DFT results

[r2SCAN+U] NiPtTaO6 (P42nm) (remark: metallic, and in good metals electrons carry most of the heat): ratio of bulk modulus to shear modulus = 2.60, compressional wave velocity = 5.91 km s⁻¹, transverse speed of sound = 2.98 km s⁻¹, average speed of sound = 3.34 km s⁻¹, Debye temperature θD = 447 K, amorphous limit of the lattice thermal conductivity = 1.3 W/mK